Calculations on Si3Ge (P-4m2) doped with phosphorus to 1.5×10²¹ atoms/cm³ (occupying 12.5% of the Ge sites) (ordered alloy phase, periodic dopants in the neutral charge state, undoped r2SCAN lattice vectors, spin-orbit effects omitted) with HSE06 on r2SCAN geometries (remark: this method missed its lab check) yield a calculated Eg(charged) − Eg(neutral) for the undoped host with as many extra electrons in jellium of -0.058 eV.
Calculations on β-Ga2O3 (C2/m) with Hf on 8.33% of the Ga sites (3.2×10²¹ cm⁻³) (periodic array of neutral dopants, site beside 6 O, at the undoped r2SCAN lattice, no spin-orbit coupling) with LAK on r2SCAN geometries (remark: the same calculation in HSE06 missed its lab check) yield a calculated Eg(charged) − Eg(neutral) for the undoped host with as many extra electrons in jellium of -0.023 eV, an optical bandgap increase of the undoped host with as many excess electrons in a homogeneous neutralizing background of 1.880 eV, an optical mass m_opt with the donors replaced by host atoms and jellium at the same free-electron count of 0.585 m_e and a bare free-carrier plasmon energy of the impurity-free host with the same number of added electrons in jellium of 2.73 eV.
With LAK on r2SCAN geometries, we obtain for 3C-SiC (space group F-43m) with 0.926% of the C atoms replaced by P (4.5×10²⁰ cm⁻³) (periodic charge-neutral doping, pristine r2SCAN lattice constants, SOC not included) (remark: the same calculation in HSE06 missed its lab check) a calculated Eg(charged) − Eg(neutral) for the undoped host with as many extra electrons in jellium of -0.015 eV, an optical mass m_opt with the donors replaced by host atoms and jellium at the same free-electron count of 0.336 m_e and a bare free-carrier plasmon energy of the impurity-free host with the same number of added electrons in jellium of 1.36 eV.
Calculations on N-doped 3C-SiC (F-43m) with 3.7% of the C sites substituted (1.8×10²¹ cm⁻³) (periodic charge-neutral doping, pristine r2SCAN lattice constants, SOC not included) with TASK on r2SCAN geometries (remark: the same calculation in HSE06 missed its lab check) yield a calculated Eg(charged) − Eg(neutral) for the undoped host with as many extra electrons in jellium of -0.053 eV, an optical mass m_opt with the donors replaced by host atoms and jellium at the same free-electron count of 0.354 m_e and a bare free-carrier plasmon energy of the impurity-free host with the same number of added electrons in jellium of 2.64 eV.
Calculations on P42/mnm SnO2 with [Br_O] = 1.7×10²¹ cm⁻³ (3.12% of O sites) (periodic array of neutral dopants, at the undoped r2SCAN lattice, site symmetry m, no spin-orbit coupling) with HSE06 on r2SCAN geometries (remark: this method missed its lab check; another form is close in energy, and other methods may prefer it) yield a calculated Eg(charged) − Eg(neutral) for the undoped host with as many extra electrons in jellium of -0.156 eV, an optical bandgap increase of the undoped host with as many excess electrons in a homogeneous neutralizing background of 1.752 eV, an optical mass m_opt with the donors replaced by host atoms and jellium at the same free-electron count of 0.418 m_e and a bare free-carrier plasmon energy of the impurity-free host with the same number of added electrons in jellium of 2.38 eV.
With TASK on r2SCAN geometries, we obtain for P-4m2 Si3Ge with 7.5×10²⁰ In atoms/cm³ occupying 6.25% of the Ge positions (ordered alloy phase, periodic dopants in the neutral charge state, undoped r2SCAN lattice vectors, spin-orbit effects omitted) (remark: the same calculation in HSE06 missed its lab check) a calculated hole-induced band gap change in the pristine host (jellium model, equal carrier density) of 0.017 eV, an optical effective mass of the undoped host with the same number of holes in a jellium background of 0.316 m_e and an unscreened ħω_p (undoped host, same hole concentration in jellium) of 1.81 eV.
Calculations on 3C-SiC (space group F-43m) with 0.926% of the Si atoms replaced by As (4.5×10²⁰ cm⁻³) (periodic charge-neutral doping, pristine r2SCAN lattice constants, SOC not included) with LAK on r2SCAN geometries (remark: the same calculation in HSE06 missed its lab check) yield a calculated Eg(charged) − Eg(neutral) for the undoped host with as many extra electrons in jellium of -0.015 eV, an optical mass m_opt with the donors replaced by host atoms and jellium at the same free-electron count of 0.336 m_e and a bare free-carrier plasmon energy of the impurity-free host with the same number of added electrons in jellium of 1.36 eV.
Calculations on Ta-substituted R3m InGaZnO4 (In-site fraction 6.25%, dopant density 7.7×10²⁰ cm⁻³) (Ga and Zn on separate crystal planes, periodically arranged neutral dopants, cell fixed to the undoped r2SCAN one, spin-orbit interaction omitted) with TASK on r2SCAN geometries (remark: the same calculation in HSE06 missed its lab check) yield a calculated Eg(charged) − Eg(neutral) for the undoped host with as many extra electrons in jellium of -0.039 eV, an optical bandgap increase of the undoped host with as many excess electrons in a homogeneous neutralizing background of 1.337 eV, an optical mass m_opt with the donors replaced by host atoms and jellium at the same free-electron count of 0.503 m_e and a bare free-carrier plasmon energy of the impurity-free host with the same number of added electrons in jellium of 2.05 eV.
Calculations on Ge-substituted R3m InGaZnO4 (In-site fraction 6.25%, dopant density 7.7×10²⁰ cm⁻³) (Ga and Zn on separate crystal planes, periodically arranged neutral dopants, cell fixed to the undoped r2SCAN one, spin-orbit interaction omitted) with LAK on r2SCAN geometries (remark: the same calculation in HSE06 missed its lab check) yield a calculated Eg(charged) − Eg(neutral) for the undoped host with as many extra electrons in jellium of 0.010 eV, an optical bandgap increase of the undoped host with as many excess electrons in a homogeneous neutralizing background of 0.990 eV, an optical mass m_opt with the donors replaced by host atoms and jellium at the same free-electron count of 0.393 m_e and a bare free-carrier plasmon energy of the impurity-free host with the same number of added electrons in jellium of 1.64 eV.
With r2SCAN, we obtain for the F-43m SiGe host with aluminum incorporated at 3.12% of the germanium lattice positions (7.3×10²⁰ cm⁻³) (ordered alloy phase, periodic dopants in the neutral charge state, undoped r2SCAN lattice vectors, spin-orbit effects omitted) (remark: the same calculation in HSE06 missed its lab check) a calculated hole-induced band gap change in the pristine host (jellium model, equal carrier density) of 0.016 eV, an optical effective mass of the undoped host with the same number of holes in a jellium background of 0.318 m_e and an unscreened ħω_p (undoped host, same hole concentration in jellium) of 1.78 eV.
With TASK on r2SCAN geometries, we obtain for germanium (space group Fd-3m) substitutionally doped with boron to 6.8×10²⁰ atoms/cm³ (1.56 atomic percent) (neutral dopants in a periodic supercell, undoped r2SCAN lattice parameters, without SOC, CBM taken at L) (remark: the same calculation in HSE06 missed its lab check; the band edge that is followed isn't the host's outermost in this method) a calculated hole-induced band gap change in the pristine host (jellium model, equal carrier density) of 0.008 eV.
With TASK on r2SCAN geometries, we obtain for crystalline InGaZnO4 (R3m) at a substitutional Zr doping level of 1.4×10²¹/cm³ (Ga-site fraction 11.1%) (Ga and Zn on separate crystal planes, periodically arranged neutral dopants, cell fixed to the undoped r2SCAN one, spin-orbit interaction omitted) (remark: the same calculation in HSE06 missed its lab check) a calculated Eg(charged) − Eg(neutral) for the undoped host with as many extra electrons in jellium of -0.034 eV, an optical bandgap increase of the undoped host with as many excess electrons in a homogeneous neutralizing background of 1.243 eV, an optical mass m_opt with the donors replaced by host atoms and jellium at the same free-electron count of 0.473 m_e and a bare free-carrier plasmon energy of the impurity-free host with the same number of added electrons in jellium of 1.99 eV.
Calculations on heavily Bi-doped 4H-SiC (P6_3mc) with 2.08% substitution on the C sublattice (1.0×10²¹ cm⁻³) (neutral dopant in a periodic supercell, hexagonal site with 4 Si neighbors, undoped r2SCAN lattice parameters, 3m site symmetry, without SOC) with HSE06 on r2SCAN geometries (remark: this method missed its lab check; another form is close in energy, and other methods may prefer it) yield a calculated Eg(charged) − Eg(neutral) for the undoped host with as many extra electrons in jellium of -0.034 eV, an optical mass m_opt with the donors replaced by host atoms and jellium at the same free-electron count of 0.416 m_e and a bare free-carrier plasmon energy of the impurity-free host with the same number of added electrons in jellium of 1.83 eV.
With TASK on r2SCAN geometries, we obtain for crystalline InGaZnO4 (R3m) at a substitutional Al doping level of 3.1×10²¹/cm³ (Zn-site fraction 25%) (Ga and Zn on separate crystal planes, periodically arranged neutral dopants, cell fixed to the undoped r2SCAN one, spin-orbit interaction omitted) (remark: the same calculation in HSE06 missed its lab check) a calculated Eg(charged) − Eg(neutral) for the undoped host with as many extra electrons in jellium of -0.074 eV, an optical bandgap increase of the undoped host with as many excess electrons in a homogeneous neutralizing background of 1.866 eV, an optical mass m_opt with the donors replaced by host atoms and jellium at the same free-electron count of 0.649 m_e and a bare free-carrier plasmon energy of the impurity-free host with the same number of added electrons in jellium of 2.55 eV.
Calculations on 3C-SiC (space group F-43m) with 0.926% of the C atoms replaced by As (4.5×10²⁰ cm⁻³) (periodic charge-neutral doping, pristine r2SCAN lattice constants, SOC not included) with TASK on r2SCAN geometries (remark: the same calculation in HSE06 missed its lab check) yield a calculated Eg(charged) − Eg(neutral) for the undoped host with as many extra electrons in jellium of -0.014 eV, an optical mass m_opt with the donors replaced by host atoms and jellium at the same free-electron count of 0.308 m_e and a bare free-carrier plasmon energy of the impurity-free host with the same number of added electrons in jellium of 1.42 eV.
With LAK on r2SCAN geometries, we obtain for P-doped 3C-SiC (F-43m) with 3.7% of the C sites substituted (1.8×10²¹ cm⁻³) (periodic charge-neutral doping, pristine r2SCAN lattice constants, SOC not included) (remark: the same calculation in HSE06 missed its lab check) a calculated Eg(charged) − Eg(neutral) for the undoped host with as many extra electrons in jellium of -0.060 eV, an optical mass m_opt with the donors replaced by host atoms and jellium at the same free-electron count of 0.385 m_e and a bare free-carrier plasmon energy of the impurity-free host with the same number of added electrons in jellium of 2.53 eV.
Calculations on Si3Ge (P-4m2) with In on 4.17% of the Si sites (1.5×10²¹ cm⁻³) (ordered alloy, periodic array of neutral dopants, site beside 2 Si and 2 Ge, at the undoped r2SCAN lattice, site symmetry mm2, no spin-orbit coupling) with r2SCAN (remark: the same calculation in HSE06 missed its lab check; another form is close in energy, and other methods may prefer it) yield a calculated hole-induced band gap change in the pristine host (jellium model, equal carrier density) of 0.032 eV, an optical effective mass of the undoped host with the same number of holes in a jellium background of 0.376 m_e and an unscreened ħω_p (undoped host, same hole concentration in jellium) of 2.35 eV.
Calculations on In2O3 (space group Ia-3) with 6.25% of the In atoms replaced by Nb (1.9×10²¹ cm⁻³) (dopants: neutral and periodic, site neighbors: 6 O, lattice: undoped r2SCAN, site symmetry: 2, SOC: off) with TASK on r2SCAN geometries (remark: the same calculation in HSE06 missed its lab check; another form is close in energy, and other methods may prefer it) yield a calculated Eg(charged) − Eg(neutral) for the undoped host with as many extra electrons in jellium of -0.098 eV, an optical bandgap increase of the undoped host with as many excess electrons in a homogeneous neutralizing background of 1.543 eV, an optical mass m_opt with the donors replaced by host atoms and jellium at the same free-electron count of 0.458 m_e and a bare free-carrier plasmon energy of the impurity-free host with the same number of added electrons in jellium of 2.40 eV.
Calculations on InAs (F-43m) with Be on 6.25% of the In sites (1.1×10²¹ cm⁻³) (periodic array of neutral dopants, at the undoped r2SCAN+rVV10 lattice, no spin-orbit coupling) with TASK on r2SCAN geometries (remark: the same calculation in HSE06 missed its lab check) yield a calculated hole-induced band gap change in the pristine host (jellium model, equal carrier density) of 0.024 eV, a blue shift of the absorption edge of the undoped host at the same hole concentration in jellium of 0.595 eV, an optical effective mass of the undoped host with the same number of holes in a jellium background of 0.490 m_e and an unscreened ħω_p (undoped host, same hole concentration in jellium) of 1.77 eV.
With r2SCAN, we obtain for Ge (Fd-3m) with Sb on 0.463% of the Ge sites (2.0×10²⁰ cm⁻³) (periodic array of neutral dopants, at the undoped r2SCAN lattice, no spin-orbit coupling, conduction band edge taken at L) (remark: the same calculation in HSE06 missed its lab check; the band edge that is followed isn't the host's outermost in this method) a calculated Eg(charged) − Eg(neutral) for the undoped host with as many extra electrons in jellium of -0.002 eV.
With TASK on r2SCAN+rVV10 geometries, we obtain for 2H-MoS2 (P63/mmc) with Ta on 2% of the Mo sites (3.7×10²⁰ cm⁻³) (bulk layered crystal, periodic array of neutral dopants, at the undoped r2SCAN+rVV10 lattice, no spin-orbit coupling) (remark: the same calculation in HSE06 missed its lab check; the band edge that is followed isn't the host's outermost in this method) a calculated hole-induced band gap change in the pristine host (jellium model, equal carrier density) of 0.003 eV.
Calculations on silicon (space group Fd-3m) substitutionally doped with antimony to 7.7×10²⁰ atoms/cm³ (1.56 atomic percent) (periodic charge-neutral doping, pristine r2SCAN lattice constants, SOC not included) with HSE06 on r2SCAN geometries (remark: this method missed its lab check) yield a calculated Eg(charged) − Eg(neutral) for the undoped host with as many extra electrons in jellium of -0.024 eV, an optical mass m_opt with the donors replaced by host atoms and jellium at the same free-electron count of 0.351 m_e and a bare free-carrier plasmon energy of the impurity-free host with the same number of added electrons in jellium of 1.75 eV.
With r2SCAN, we obtain for the F-43m GaAs host with carbon incorporated at 1.56% of the arsenic lattice positions (3.4×10²⁰ cm⁻³) (periodic charge-neutral doping, pristine r2SCAN lattice constants, SOC not included) (remark: the same calculation in HSE06 missed its lab check) a calculated hole-induced band gap change in the pristine host (jellium model, equal carrier density) of 0.003 eV, a blue shift of the absorption edge of the undoped host at the same hole concentration in jellium of 0.287 eV, an optical effective mass of the undoped host with the same number of holes in a jellium background of 0.397 m_e and an unscreened ħω_p (undoped host, same hole concentration in jellium) of 1.09 eV.
With TASK on r2SCAN geometries, we obtain for P-4m2 Si3Ge with 1.9×10²⁰ As atoms/cm³ occupying 1.56% of the Ge positions (ordered alloy phase, periodic dopants in the neutral charge state, undoped r2SCAN lattice vectors, spin-orbit effects omitted) (remark: the same calculation in HSE06 missed its lab check) a calculated Eg(charged) − Eg(neutral) for the undoped host with as many extra electrons in jellium of -0.008 eV.
Calculations on the F-43m GaAs host with zinc incorporated at 3.7% of the gallium lattice positions (8.1×10²⁰ cm⁻³) (periodic charge-neutral doping, pristine r2SCAN lattice constants, SOC not included) with LAK on r2SCAN geometries (remark: the same calculation in HSE06 missed its lab check) yield a calculated hole-induced band gap change in the pristine host (jellium model, equal carrier density) of 0.000 eV, a blue shift of the absorption edge of the undoped host at the same hole concentration in jellium of 0.453 eV, an optical effective mass of the undoped host with the same number of holes in a jellium background of 0.433 m_e and an unscreened ħω_p (undoped host, same hole concentration in jellium) of 1.61 eV.
With LAK on r2SCAN geometries, we obtain for InGaZnO4 (R3m) with H on 2.78% of the O sites (1.4×10²¹ cm⁻³) (crystal with Ga and Zn in separate layers, periodic array of neutral dopants, site beside 1 Ga and 3 Zn, at the undoped r2SCAN lattice, site symmetry m, no spin-orbit coupling) (remark: the same calculation in HSE06 missed its lab check) a calculated Eg(charged) − Eg(neutral) for the undoped host with as many extra electrons in jellium of 0.017 eV, an optical bandgap increase of the undoped host with as many excess electrons in a homogeneous neutralizing background of 1.343 eV, an optical mass m_opt with the donors replaced by host atoms and jellium at the same free-electron count of 0.465 m_e and a bare free-carrier plasmon energy of the impurity-free host with the same number of added electrons in jellium of 2.01 eV.
Calculations on β-phase Ga2O3 (C2/m) at a doping level of 3.2×10²¹ cm⁻³ (Ge substituting for 8.33% of the Ga atoms) (dopants: neutral and periodic, site neighbors: 4 O, lattice: undoped r2SCAN, site symmetry: m, SOC: off) with LAK on r2SCAN geometries (remark: the same calculation in HSE06 missed its lab check; another form is close in energy, and other methods may prefer it) yield a calculated Eg(charged) − Eg(neutral) for the undoped host with as many extra electrons in jellium of -0.023 eV, an optical bandgap increase of the undoped host with as many excess electrons in a homogeneous neutralizing background of 1.880 eV, an optical mass m_opt with the donors replaced by host atoms and jellium at the same free-electron count of 0.585 m_e and a bare free-carrier plasmon energy of the impurity-free host with the same number of added electrons in jellium of 2.73 eV.
With TASK on r2SCAN geometries, we obtain for Si3Ge (P-4m2) with In on 0.694% of the Si sites (2.5×10²⁰ cm⁻³) (ordered alloy, periodic array of neutral dopants, site beside 2 Si and 2 Ge, at the undoped r2SCAN lattice, site symmetry mm2, no spin-orbit coupling) (remark: the same calculation in HSE06 missed its lab check; another form is close in energy, and other methods may prefer it) a calculated hole-induced band gap change in the pristine host (jellium model, equal carrier density) of 0.006 eV, an optical effective mass of the undoped host with the same number of holes in a jellium background of 0.287 m_e and an unscreened ħω_p (undoped host, same hole concentration in jellium) of 1.10 eV.
Calculations on heavily Zr-doped In2O3 (Ia-3) with 3.12% substitution on the In sublattice (9.5×10²⁰ cm⁻³) (dopants: neutral and periodic, site neighbors: 6 O, lattice: undoped r2SCAN, site symmetry: 2, SOC: off) with HSE06 on r2SCAN geometries (remark: this method missed its lab check; another form is close in energy, and other methods may prefer it) yield a calculated Eg(charged) − Eg(neutral) for the undoped host with as many extra electrons in jellium of -0.108 eV, an optical bandgap increase of the undoped host with as many excess electrons in a homogeneous neutralizing background of 1.134 eV, an optical mass m_opt with the donors replaced by host atoms and jellium at the same free-electron count of 0.368 m_e and a bare free-carrier plasmon energy of the impurity-free host with the same number of added electrons in jellium of 1.89 eV.
Calculations on B-doped 3C-SiC (F-43m) with 3.12% of the Si sites substituted (1.5×10²¹ cm⁻³) (periodic charge-neutral doping, pristine r2SCAN lattice constants, SOC not included) with TASK on r2SCAN geometries (remark: the same calculation in HSE06 missed its lab check) yield a calculated hole-induced band gap change in the pristine host (jellium model, equal carrier density) of 0.041 eV, an optical effective mass of the undoped host with the same number of holes in a jellium background of 0.678 m_e and an unscreened ħω_p (undoped host, same hole concentration in jellium) of 1.75 eV.
With TASK on r2SCAN geometries, we obtain for heavily B-doped 4H-SiC (P6_3mc) with 6.25% substitution on the Si sublattice (3.0×10²¹ cm⁻³) (neutral dopant in a periodic supercell, hexagonal site with 4 C neighbors, undoped r2SCAN lattice parameters, 3m site symmetry, without SOC) (remark: the same calculation in HSE06 missed its lab check; another form is close in energy, and other methods may prefer it) a calculated hole-induced band gap change in the pristine host (jellium model, equal carrier density) of 0.078 eV, an optical effective mass of the undoped host with the same number of holes in a jellium background of 1.09 m_e and an unscreened ħω_p (undoped host, same hole concentration in jellium) of 1.96 eV.
Calculations on 3C-SiC (F-43m) with Sb on 0.926% of the C sites (4.5×10²⁰ cm⁻³) (periodic array of neutral dopants, at the undoped r2SCAN lattice, no spin-orbit coupling) with LAK on r2SCAN geometries (remark: the same calculation in HSE06 missed its lab check) yield a calculated Eg(charged) − Eg(neutral) for the undoped host with as many extra electrons in jellium of -0.015 eV, an optical mass m_opt with the donors replaced by host atoms and jellium at the same free-electron count of 0.336 m_e and a bare free-carrier plasmon energy of the impurity-free host with the same number of added electrons in jellium of 1.36 eV.